crystal	symmetry	case	method	remark	result
Ga8P7As	R3	neutral As-on-Ga antisite (site 3 of 4), 32-atom cell	r²SCAN	-	mean outward displacement of first-shell atoms from the defect site 0.029 Å; maximum host-atom displacement 0.288 Å
BaRuP	P4/nmm	(101) surface, 14.9 Å film	HSE06	doubtful: it includes the strain energy of another functional's geometry	E_surf 0.9 J m-2
TaMg2N3	C2/m, #12	Ta-site Zr (Zr(Ta)), 1 in 6	GGA-PBEsol	-	substitution energy E_sub 0.7 eV
Ga3NbTi4	I4/mmm, #139	(100)-oriented surface, 10.9 Å film	vdW-DF2	doubtful: it includes the strain energy of another functional's geometry	E_surf 1.4 J m-2
ordered Ba0.5Ca0.5AuAs	P-3m1, #164	(11-20)-oriented surface, 6.7 Å film	HSE06	-	theoretical Eg (direct) 0.216 eV
scheelite-type TcCsO4	-	(001)-oriented surface, 13.9 Å film	r²SCAN	-	average nearest-neighbor distance ⟨dNN⟩ 1.941 Å; film thickness (nucleus to nucleus) 12.37 Å; min. internuclear distance 1.706 Å
ordered CdS0.25Se0.75	Pmn21, #31	Se-site Sb (Sb(Se)) (site 1 of 2), 1 in 12	r²SCAN+D3(BJ)	doubtful: it includes the strain energy of another functional's geometry	substitution energy E_sub 2.5 eV
VMoIr6	P-6m2	neutral V-on-Ir antisite (site 2 of 2), 24-atom cell, from the pure elements	r²SCAN+D3(BJ)	-	ΔEf 0.0 eV
Co7Ti2	Fmmm, #69	-	r²SCAN	doubtful	lowest zone-center optical phonon frequency (negative if imaginary) 95.10 cm⁻¹
GaSc3O	Pmmm, #47	-	HSE03	-	electronic density of states near the Fermi level (within about 0.4 eV) 0.430 states/eV per atom
La3Co2Ga3	C2/m	(010) surface, 4.4 Å film	r²SCAN	-	electron work function 2.6 eV
Zn2MgS3	I-4m2, #119	S-site As (As(S)) (next to 4 Zn), 3.7% As	GGA-PBEsol	-	total spin moment ms of the cell 1 μB; largest local spin magnetic moment μ_spin 0.265 μB
PdGeS3	C2/m, #12	Ge-site Ga (Ga(Ge)), 1 in 6	r²SCAN+rVV10	-	substitution energy E_sub 0.0 eV
Nb2La2O5S2	I4/mmm, #139	neutral vacant S site (Va(S)), 33-atom cell, from the pure elements	HSE06	doubtful: it includes the strain energy of another functional's geometry	ΔEf 3.8 eV
NbTi5C6	P2/m	O substituting for C (site 2 of 4), 1 in 24	MACE-MPA-0 (machine-learned potential)	-	substitution energy E_sub -3.8 eV
HfVS2Se2	Pm	sheet, 1 layer	r²SCAN+D3(BJ)	-	electronic density of states near the Fermi level (within about 0.2 eV) 0.265 states/eV per atom; spin polarization near the Fermi level 65.90 %; largest local spin magnetic moment μ_spin 1.341 μB
SnN2	Pa-3, #205	(001)-oriented surface, 5.1 Å film	HSE12s	-	theoretical Eg (direct) 1.733 eV
WSrO4	C2/c, #15	W-site Al (Al(W)), 1 in 4	GGA-PBEsol	doubtful: it relaxed to a cell whose proportions differ from the given one's by over 8%	theoretical largest Eg near the Fermi energy 3.563 eV; theoretical gap between the highest occupied and lowest unoccupied levels 0.120 eV
Al2GaP2Sb	I-4m2, #119	Al-site Sn (Sn(Al)), 1 in 10	r²SCAN	-	cell parameter a 4.066 Å; lattice parameter c 17.09 Å; average distance from the dopant site to its 4 nearest neighbors 2.701 Å; volume change per atom 1.692 %
Al5Ni4Ti	P4/mmm, #123	Ni-site Zn (Zn(Ni)) (site 2 of 2), 1 in 16	r²SCAN	-	substitution energy E_sub 1.4 eV
In2ZnPdPt2Ti3	Amm2, #38	neutral vacant Pt site (Va(Pt)), 27-atom cell, from the pure elements	HSE06	doubtful: it includes the strain energy of another functional's geometry	ΔEf 3.5 eV
HgK2Cl4	C2/m, #12	(001)-oriented surface, 6.9 Å film	HSE06	-	average nearest-neighbor distance ⟨dNN⟩ 2.769 Å; film thickness (nucleus to nucleus) 4.334 Å; min. internuclear distance 2.390 Å
SrPdIn4	P21/m	Ag substituting for Pd, 1 in 4	r²SCAN+rVV10	doubtful	substitution energy E_sub 1.1 eV
LiPoO2Br	P21/m, #11	-	GGA-PBEsol	-	ΔEf -1.3 eV per atom
TiGe	-	film, in (001) orientation,, about 9 Å thick, with Zr for the outermost Ti	MS1	-	electron work function 3.4 eV
ordered Cd0.4Zn0.6Se	I-4m2, #119	(100)-oriented surface, 4.1 Å film	HSE06	-	IP 6.2 eV
FeSi2	Cmce, #64	Fe-site W (W(Fe)) (site 1 of 2), 6.25% W	WC	-	theoretical gap between the highest occupied and lowest unoccupied levels 0.252 eV
CoCu	R-3m	(11-20) surface, 5.0 Å film	r²SCAN+rVV10	-	E_surf 2.5 J m-2
Pt2Ca3Ge3	P21/m, #11	neutral interstitial Pt (Pt(i)), 32-atom cell, from the pure elements	r²SCAN+SOC	doubtful: it includes the strain energy of another functional's geometry	ΔEf 0.5 eV
PtIrSc2	P4/mmm, #123	(110)-oriented surface, 4.5 Å film	MACE-MPA-0 (machine-learned potential)	-	E_surf 1.3 J m-2
ordered Sc3AsTe1.5Se0.5	C2/m, #12	neutral vacant Sc site (Va(Sc)) (next to 2 As, 1 Se and 3 Te), 36-atom cell	LDA	-	electronic density of states near the Fermi level (within about 0.4 eV) 0.469 states/eV per atom
Sn3Pd4Mg2	C2/m, #12	(001)-oriented surface, 9.1 Å film	GGA-PBEsol	-	electronic density of states near the Fermi level (within about 0.2 eV) 0.664 states/eV per atom